Calculated properties

r2SCAN+rVV10 run on layered hexagonal (held flat) AlN with Li on 16.7% of the cation sites and P on 16.7% of the cation sites, stress-free, one quasi-random Al32Li8P8N48 cell (remark: not checked against measurements) finished: energy relative to the wurtzite phase = 211.0 meV per formula unit